DFT results

## orthorhombic Ni2Ge, slab: large
RPBE results
E_ad of Cl using RPBE: -0.80 eV

## Fe2AlB2 MAB phase (010), slab: large
RPBE results
E_ad of Cl using RPBE: -1.56 eV
RPBE adsorption energy of OH: -1.31 eV
ΔE_Cl* − ΔE_OH* from RPBE: -0.25 eV

## magnesium vanadium boride Mg2VB4 [R-3m, no. 166], (0001) face, slab: large
RPBE results
E_ad of Cl using RPBE: -1.61 eV
RPBE adsorption energy of OH: -1.64 eV
ΔE_Cl* − ΔE_OH* from RPBE: 0.03 eV

## Hf2ReZn intermetallic [Fm-3m, no. 225], (111) face
RPBE results
E_ad of Cl using RPBE: -2.05 eV
RPBE adsorption energy of OH: -1.51 eV
ΔE_Cl* − ΔE_OH* from RPBE: -0.53 eV

## nickel copper aluminum germanide Ni12Cu2Al13Ge2 [P-3m1, no. 164], (0001) face, slab: large
RPBE results
E_ad of Cl using RPBE: 0.12 eV

## MgCuZn intermetallic [Imma, no. 74], (101) face
RPBE results
E_ad of Cl using RPBE: -1.27 eV
RPBE adsorption energy of OH: -0.72 eV
ΔE_Cl* − ΔE_OH* from RPBE: -0.55 eV

## Cu3Al2 intermetallic [Cmcm, no. 63], (001) face, slab: large
RPBE results
E_ad of Cl using RPBE: -0.67 eV